Simulation summary

TiFeCo4Si2 (space group I41/amd) | r2SCAN | net magnetic moment μ: 1.00 μB per atom
ordered Sn$_{0.5}$Ge$_{0.5}$Te (space group Pmn2$_1$) | rev-vdW-DF2 | net magnetic moment μ: 0.00 μB per atom
Li$_3$FeSiO$_5$ (space group C2) | PBE+U | net magnetic moment μ: 0.00 μB per atom
EuUO$_3$ (space group Pnma) | r2SCAN | net magnetic moment μ: 1.80 μB per atom
CeYb4O5 (space group I4/m) | r2SCAN+U (remark: the magnetic order is undecided) | net magnetic moment μ: 0.00 μB per atom
spinel Y2CdSe4 (space group Fd-3m) | r2SCAN | net magnetic moment μ: 0.00 μB per atom
Fe3B2 (space group Immm) | r2SCAN | net magnetic moment μ: 1.38 μB per atom
KSbS$_2$ (space group C2/c) | HSEsol | net magnetic moment μ: 0.00 μB per atom